DFT results

Task: estimate the vdW-DF result for Sn₃SiO₈ (space group I4̄2m, no. 121).
Answer: formation energy from the elements -1.7 eV per atom

Q: What does PBEsol give for Sn3In2Se6 (space group P-31m)?
A: The formation energy from the elements is -0.4 eV per atom.

Task: estimate the r²SCAN result for NbSb₆O₁₂ (space group R3̄, no. 148).
Answer: formation energy from the elements -1.7 eV per atom

Task: estimate the mBEEF result for La₄In₂O (space group I4/mmm, no. 139).
Answer: formation energy from the elements -1.2 eV per atom

Task: estimate the PBEsol result for AgScSeTe (space group R3m, no. 160).
Answer: formation energy from the elements -0.8 eV per atom

Q: What does r2SCAN+D3(BJ) give for C6H6N2O4Se (space group Cc)?
A: The formation energy from the elements is -0.1 eV per atom.

Task: estimate the r²SCAN result for Sc₂IrCu (space group Fm3̄m, no. 225).
Answer: formation energy from the elements -0.8 eV per atom

Task: estimate the PBEsol result for Sc₂Co₃Si (space group P6₃/mmc, no. 194).
Answer: formation energy from the elements -0.7 eV per atom

Task: estimate the rSCAN result for PdAg₂Cu₃Sn₆ (space group P3m1, no. 156) (remark: doubtful: it includes the strain energy of another functional's geometry).
Answer: formation energy from the elements 0.0 eV per atom

Q: What does BEEF-vdW give for Pd5PbSb (space group P4/mmm)?
A: The formation energy from the elements is -0.3 eV per atom.

Task: estimate the SevenNet-0 (machine-learned potential) result for La₂Hf₂O₅Se₂ (space group I4/mmm, no. 139).
Answer: formation energy from the elements -3.1 eV per atom

Q: What does r²SCAN give for MnPt₃Co₂ (space group Pmm2, no. 25)?
A: The formation energy from the elements is -0.2 eV per atom.

Q: What does rVV10 give for SnMoS₂Se₂ (space group C2/m, no. 12)?
A: The formation energy from the elements is -0.4 eV per atom.

Task: estimate the r²SCAN result for RhSnS (space group P21/c).
Answer: formation energy from the elements -0.6 eV per atom

Q: What does PBEsol give for BeAg2GeTe4 (space group Ama2)?
A: The formation energy from the elements is -0.1 eV per atom.

Q: What does PET-OMat-S (machine-learned potential) give for Mg₃La₃CoPd₂ (space group P6̄2m, no. 189)?
A: The formation energy from the elements is -0.5 eV per atom.

Task: estimate the SevenNet-l3i5 (machine-learned potential) result for MnSiN₂ (space group R3̄m, no. 166) (remark: not the ground state; doubtful: it relaxed to a cell whose proportions differ from the given one's by over 8%).
Answer: formation energy from the elements -0.1 eV per atom

Task: estimate the SevenNet-l3i5 (machine-learned potential) result for Au₄In₃Sb₃ (space group P3m1, no. 156).
Answer: formation energy from the elements -0.1 eV per atom

Task: estimate the TM result for Mg₄Sn₂STe₅ (space group P3m1, no. 156) (remark: doubtful: it includes the strain energy of another functional's geometry).
Answer: formation energy from the elements -0.7 eV per atom

Task: estimate the RPA@r2SCAN result for Mg₂PtAl (space group P6₃/mmc, no. 194).
Answer: formation energy from the elements -0.7 eV per atom

Q: What does r²SCAN give for Zr₃TiAs₄ (space group P3m1, no. 156)?
A: The formation energy from the elements is -1.3 eV per atom.

Q: What does r²SCAN give for HfCdMg₂ (space group P4/mmm, no. 123)?
A: The formation energy from the elements is 0.0 eV per atom.

Task: estimate the PBEsol result for MnFe₃Pd (space group I4mm, no. 107).
Answer: formation energy from the elements 0.1 eV per atom

Q: What does LDA give for HfTi₂C₂ (space group P6₃/mmc, no. 194) (remark: doubtful: it includes the strain energy of another functional's geometry)?
A: The formation energy from the elements is -0.7 eV per atom.